{"compound": "SiCl3CH2CHCH2* → CH2CHCH2* + SiCl3* over the Si-terminated (011) facet of IrSi (b < a < c)", "method": "harmonic transition-state theory on RPBE//rev-vdW-DF2", "log10(k_f/s⁻¹) at 200 °C": -3.0, "log10(k_f/s⁻¹) at 300 °C": 0.0, "log10(k_f/s⁻¹) at 400 °C": 2.1, "log10(k_rev/s⁻¹) at 300 °C, per site at unit coverages": -7.2, "log10 of the reactive uptake coefficient per gas-surface collision at T = 300 °C": -18.9}
{"compound": "aqueous cleavage of the Ga-O bond of Ga(OH)2(H2O)-OIn(OH)2(H2O) (a cluster model of an oxide of In, Ga, Zn or Sn, such as IGZO or ITO) by HF with H3O⁺", "system": "3 additional explicit water molecules, 1 M preassociated etchant, incoming ligand binds to the metal first", "method": "LC-ωPBE-D3(BJ)/SMD//B3LYP-D4", "remark": "this method missed its lab check; in ωB97M-V/SMD it lies below a neighboring minimum, so is no barrier from that side; includes the metal's uptake of water; the metal may hold too few waters; forms with a further bridge, which can be much lower, were left out", "Gibbs free energy change from the isolated reactants to the third transition state (coupled Ga-O cleavage and H transfer) at 25 °C [kJ mol⁻¹]": -66.2}